DFT results

Formula	Space group	System	Method	Remark	Result
Au2 La1 Mg1 Zn2	C2/m	-	HISS	-	computed E<sub>g</sub> 0.0 eV
SrPdCu4	P-6m2	-0.75% biaxial strain in the (0001) plane	DFT (PBEsol)	doubtful: the k-mesh, or the interpolation on it, may be too coarse	electronic DOS in a window of about ±0.2 eV centered on the Fermi energy 0.278 states/eV per atom
P4 Sc5 Se1	Immm	-	MS0	doubtful: it includes the strain energy of another functional's geometry	ΔH<sub>f</sub> -1.7 eV per atom
Nb1 Ni4 Si4 Zr2	Imm2	-	MACE-MPA-0 (machine-learned potential)	-	ΔH<sub>f</sub> -0.8 eV per atom